Calculated properties

polar orthorhombic Hf₀.₅Zr₀.₅O₂ (space group Pca2_1) with 12.5% of the cations replaced by Al and 6.25% by Mo, fully relaxed, single Hf₁₃Zr₁₃Al₄Mo₂O₆₄ SQS | r2SCAN+rVV10 | mean BEC of Al: 3.45 e | mean BEC of Hf: 5.24 e | mean BEC of Zr: 5.32 e | mean BEC of Mo: 6.28 e | mean BEC of O: -2.56 e